Computed values

With WC, we obtain for the (1 0 0) surface of cadmium tin selenide CdSn4Se5 (space group I4/m, no. 87) (film thickness 9.3 Å) an E_vac − E_VBM of 4.45 eV.
With HSE06, we obtain for the (0 1 0) surface of MgSeTe3Zn3 (space group Cm, no. 8) (film thickness 6.4 Å) an E_vac − E_VBM of 6.07 eV.
Calculations on a nanosheet of MgPSe3 with LDA yield an E_vac − E_VBM of 6.06 eV.
Calculations on the (11-20) surface of cadmium mercury zinc sulfide CdHg2ZnS4 (space group P3m1, no. 156) (film thickness 6.1 Å) with r2SCAN+rVV10 yield an E_vac − E_VBM of 6.10 eV.